First-principles data

Within r2SCAN, an O atom (bonded to 1 In and 3 Zn at 1.87 to 2.18 Å) in amorphous InGaZnO4 (defect-free, quenched sample 4) (remark: such values missed their lab check; a learned potential made the glass; the sign means little, as η is near 1) is found to have an oxygen-17 quadrupolar coupling C_Q of -2.34 MHz and an EFG asymmetry parameter η of 0.90.